DFT results

crystal & system & theory & remark & activation energy (E_a) relative to the adsorbed reactant state [eV] \\
\hline
Ir(CH2CHCH2)(CO)3* → Ir(CH2CCH2)(CO)3* + H* on Ir(211) already carrying 7.7 × 10¹⁴ O adatoms/cm² & 1.82 nm² cell & optB88-vdW//rev-vdW-DF2 & the same calculation in rev-vdW-DF2 missed its lab check on clean surfaces' barriers; an adsorbed state may be short-lived; it may split as it lands; the barrier may be too high, as the path starts above the reactants' lowest state & 0.92 \\
CHCC(O)CHCHCC* → CCCHCHCO* + CHC* on Rh(100) & - & optB88-vdW//rev-vdW-DF2 & the same calculation in rev-vdW-DF2 missed its lab check & 0.79 \\
dissociation of adsorbed CH3CH(CH3)OH into adsorbed CH3C(CH3)OH and H on Ru(0001) with 1.3 preadsorbed ethylbenzene molecules per nm² & 1.59 nm² cell, PhEt: ethylbenzene & RPBE//rev-vdW-DF2 & the reactant is unbound in this method, so this means little & 1.12 \\
the reaction MoH2(EtCp)2* → MoH2(cyclo[C(CHCH3)CHCHCHCH])(EtCp)* + H* on Mo(110) & - & RPBE//rev-vdW-DF2 & an adsorbate's ring lies on the surface, and has nearly left its metal; it probably has a faster way to split & 0.48 \\